Simulation summary

With WC, we obtain for cubic Fe₈CN (Fm3̄m, #225) a density of states within about 0.4 eV of the Fermi level of 1.045 states/eV per atom, a spin polarisation near the Fermi level of -39.29 % and a largest spin moment on one atom of 2.761 μB.